HSE06-D3(BJ)//r²SCAN+rVV10 with a ωB97M-V cluster correction predicts that the etch step H(g) → H (on its neighbour Si), with the surface's Ge-Si parted (the first reaction of H• near the Ge-Si back bond of (*Si)2GeF2; once the site has reacted with 1 F2) on Si0.5Ge0.5(100)-(2×1), with one F on each dimer atom (near the site: one Si atom starts bonded to Si at 2.35, Ge at 2.39, Ge at 2.39, Ge at 2.40 Å, 1.22 nm² cell) (remark: not checked against measurements; one random arrangement of the alloy) has a ΔE from the separated reactants to the product of -0.96 eV.

rev-vdW-DF2 gives Ir(cycloocta-1,5-diene)(C5H5)_ads + O_ads → Ir(cyclo[CCH2CH2CHCHCH2CH2CH])(C5H5)_ads + OH_ads on the (211) facet of iridium (cod: 1,5-cyclooctadiene) (remark: this method puts whole depositions too far uphill; an adsorbate's ring lies on the surface, and has nearly left its metal) a surface reaction energy ΔE, each adsorbate in its own cell of -1.10 eV.

rev-vdW-DF2 gives the reaction Al(Me-amd)Cl* → Al(Me-amd)* + Cl* on Al/Ru-terminated RuAl(110) (Me-amd: N,N'-dimethylacetamidinate) (remark: this method puts whole depositions too far uphill) a surface reaction energy ΔE, each adsorbate in its own cell of 0.12 eV.

r²SCAN+rVV10//rev-vdW-DF2 gives the reaction Al(C2H5)(dmap)* → Al(dmap)* + C2H5* on Al-terminated NiAl(100) (dmap: 1-dimethylamino-2-propoxide) (remark: this method puts whole depositions too far uphill) a surface reaction energy ΔE, each adsorbate in its own cell of -0.29 eV.

rev-vdW-DF2 gives the reaction CHCHCCHCH* → CHCHCCHC* + H* on Rh(100) (remark: not checked against measurements) a surface reaction energy ΔE, each adsorbate in its own cell of 0.38 eV.

rev-vdW-DF2 predicts that CHCCHCHC* → CCHCHCC* + H* on η2-CuAl(001) (Al/Cu-terminated, axis convention b < c < a) (remark: not checked against measurements) has a surface reaction energy ΔE, each adsorbate in its own cell of 0.37 eV.

r²SCAN+rVV10//rev-vdW-DF2 predicts that H2_ads + Br_ads -> HBr_ads + H_ads on Mo5Si3(110) (Si-terminated) (remark: not checked against measurements) has a surface reaction energy ΔE, each adsorbate in its own cell of 1.00 eV.